Computed values

1. Al$_5$Nb$_2$HfMgSc (R$\bar{3}$m, rhombohedral): DFT (PBEsol) magnetization M 0.00 μ_B/atom
2. SnTe (I4/m): r2SCAN+rVV10 magnetization M 0.00 μ_B/atom